Calculated properties

We ran r²SCAN on LaScCu2 in #166 and found that its Sc–Cu nearest-neighbor distance is 2.70 Å and its La–Cu nearest-neighbor distance is 2.91 Å.
We ran r²SCAN+U on Bi6FeTi4O18 in #42 and found that its Ti–O nearest-neighbor distance is 1.77 Å, its Fe–O nearest-neighbor distance is 1.93 Å and its Bi–O nearest-neighbor distance is 2.12 Å.
When Mg3Ag2Zn2Ga4 in #164 is calculated with r²SCAN, the Zn–Ga nearest-neighbor distance is 2.56 Å, the Ag–Ga nearest-neighbor distance is 2.63 Å, the Mg–Ag nearest-neighbor distance is 2.76 Å and the Mg–Zn nearest-neighbor distance is 2.80 Å.
We ran r²SCAN on CaCrCuAs2 in I-4m2 and found that its Cr–As nearest-neighbor distance is 2.46 Å, its Cu–As nearest-neighbor distance is 2.46 Å and its Ca–As nearest-neighbor distance is 3.23 Å.
When OsI2Cl8 in C2/m is calculated with r²SCAN+rVV10, the Os–Cl nearest-neighbor distance is 2.29 Å and the I–Cl nearest-neighbor distance is 2.36 Å.
We ran r²SCAN on CrNi15Al4 in P4/mmm and found that its Cr–Ni nearest-neighbor distance is 2.48 Å, its Ni–Al nearest-neighbor distance is 2.48 Å and its nearest-neighbour Ni–Ni distance is 2.48 Å.
When ordered Zr0.75Ti0.25Mn2 in #1 is calculated with r²SCAN, the nearest-neighbour Mn–Mn distance is 2.50 Å, the Ti–Mn nearest-neighbor distance is 2.88 Å and the Zr–Mn nearest-neighbor distance is 2.89 Å.
We ran r²SCAN on Ca2Pt3AlGe4 in #115 and found that its Pt–Ge nearest-neighbor distance is 2.47 Å, its Al–Ge nearest-neighbor distance is 2.59 Å and its Ca–Ge nearest-neighbor distance is 3.17 Å.
We ran r²SCAN on K2Cu3US5 in #63 and found that its Cu–S nearest-neighbor distance is 2.32 Å, its U–S nearest-neighbor distance is 2.64 Å and its K–S nearest-neighbor distance is 3.22 Å.
We ran r²SCAN on Ta4MnPt5 in P4/mmm and found that its Mn–Pt nearest-neighbor distance is 2.75 Å, its nearest-neighbour Pt–Pt distance is 2.81 Å and its nearest-neighbour Ta–Ta distance is 2.81 Å.
We ran r²SCAN on Ni8Pd in #139 and found that its nearest-neighbour Ni–Ni distance is 2.42 Å and its Ni–Pd nearest-neighbor distance is 2.54 Å.
When C7H8O4 in P21/c is calculated with r²SCAN+rVV10, the C–H nearest-neighbor distance is 1.09 Å, the C–O nearest-neighbor distance is 1.20 Å and the nearest-neighbour C–C distance is 1.49 Å.
When GdAuTe2 in #113 is calculated with r²SCAN+rVV10, the Au–Te nearest-neighbor distance is 2.87 Å and the Gd–Te nearest-neighbor distance is 2.97 Å.
We ran r²SCAN on Zr6PdPt in #139 and found that its Zr–Pd nearest-neighbor distance is 2.89 Å, its Zr–Pt nearest-neighbor distance is 2.89 Å and its nearest-neighbour Zr–Zr distance is 3.12 Å.
We ran r²SCAN+rVV10 on Y4As2TeSe in P2/m and found that its Y–As nearest-neighbor distance is 2.82 Å, its Y–Se nearest-neighbor distance is 3.00 Å and its Y–Te nearest-neighbor distance is 3.06 Å.
We ran r²SCAN+rVV10 on TlTcHBr6 in P1 and found that its H–Br nearest-neighbor distance is 1.63 Å, its Tc–Br nearest-neighbor distance is 2.49 Å and its Tl–Br nearest-neighbor distance is 3.16 Å.